{"formula": "FeY₂C₂", "sg": "C2/m, no. 12", "case": "neutral vacant C site (next to 1 Fe), periodic cell with 30 atoms", "xc": "PBEsol", "density of states within about 0.4 eV of the Fermi energy [states/eV per atom]": 0.658, "DOS spin polarization near E_F [%]": 4.23, "net spin magnetization integrated over the cell [μ_B]": 2.552, "largest local magnetic moment (spin contribution) [μ_B]": 0.648}
{"formula": "ordered Ta₀.₅Nb₀.₅W₀.₅Mo₀.₅", "sg": "Cmmm, no. 65", "xc": "TM", "density of states within about 0.4 eV of the Fermi energy [states/eV per atom]": 0.742}
{"formula": "Au₄Sc", "sg": "C2/m, no. 12", "case": "neutral vacant Au site, periodic cell with 30 atoms", "xc": "vdW-DF3-opt2", "remark": "doubtful: the average over energy may be far from the value at the Fermi level itself, and can even change the other way", "density of states within about 0.4 eV of the Fermi energy [states/eV per atom]": 0.327}
{"formula": "CuGe", "sg": "P6₃/mmc, no. 194", "case": "neutral Cu on the Ge site, periodic cell with 32 atoms", "xc": "LDA", "density of states within about 0.4 eV of the Fermi energy [states/eV per atom]": 0.329}
{"formula": "Sn₆InCu₃Au₂", "sg": "Cm, no. 8", "case": "neutral vacant Sn site (next to 4 Cu), periodic cell with 36 atoms", "xc": "HSEsol", "density of states within about 0.4 eV of the Fermi energy [states/eV per atom]": 0.333}
{"formula": "GaMg₂", "sg": "P-62c, no. 190", "xc": "r2SCAN", "remark": "doubtful", "density of states within about 0.4 eV of the Fermi energy [states/eV per atom]": 0.288}
{"formula": "HfTe", "sg": "P-6m2, no. 187", "case": "neutral Te self-interstitial, periodic cell with 36 atoms", "xc": "r2SCAN", "density of states within about 0.4 eV of the Fermi energy [states/eV per atom]": 0.240}
{"formula": "SrPdIn4", "sg": "P21/m", "xc": "r2SCAN", "density of states within about 0.4 eV of the Fermi energy [states/eV per atom]": 0.367}
{"formula": "Cu3Sn", "sg": "P63/mmc", "case": "Mn substituting for Cu, 5.56% Mn", "xc": "r²SCAN+rVV10", "density of states within about 0.4 eV of the Fermi energy [states/eV per atom]": 0.281, "DOS spin polarization near E_F [%]": -3.92, "net spin magnetization integrated over the cell [μ_B]": 3.946, "largest local magnetic moment (spin contribution) [μ_B]": 3.913}
{"formula": "Cu₂SiSe₃", "sg": "Imm2, no. 44", "xc": "SOGGA", "density of states within about 0.4 eV of the Fermi energy [states/eV per atom]": 0.143}
{"formula": "RhV₃Hf₂", "sg": "R-3m, no. 166", "case": "neutral vanadium on the Hf site, periodic cell with 24 atoms", "xc": "optB88-vdW", "density of states within about 0.4 eV of the Fermi energy [states/eV per atom]": 0.987}
{"formula": "Ga₇Ni₃", "sg": "Im-3m, no. 229", "case": "Pt dopant on a Ni site, substituted fraction x = 1/12", "xc": "r²SCAN+rVV10", "density of states within about 0.4 eV of the Fermi energy [states/eV per atom]": 0.242}
{"formula": "Hf2Zr3C2N3", "sg": "Cm", "case": "neutral Zr-on-Hf antisite (next to 6 N), 30-atom cell", "xc": "r²SCAN+SOC", "density of states within about 0.4 eV of the Fermi energy [states/eV per atom]": 0.223}
{"formula": "K₂H₂Co₃V₂O₁₀", "sg": "C2/m, no. 12", "case": "N dopant on an O site (site 4 of 4), substituted fraction x = 1/20", "xc": "HSE12", "density of states within about 0.4 eV of the Fermi energy [states/eV per atom]": 0.000, "net spin magnetization integrated over the cell [μ_B]": 19, "largest local magnetic moment (spin contribution) [μ_B]": 3.175}
{"formula": "A15 IrTi₃", "sg": "Pm-3n, no. 223", "case": "Rh dopant on an Ir site, substituted fraction x = 1/8", "xc": "N12", "density of states within about 0.4 eV of the Fermi energy [states/eV per atom]": 1.389}
{"formula": "diniobium carbide (Nb₂C)", "sg": "P-3m1, no. 164", "case": "Au dopant on a Nb site, substituted fraction x = 1/18", "xc": "PBEsol", "density of states within about 0.4 eV of the Fermi energy [states/eV per atom]": 0.455}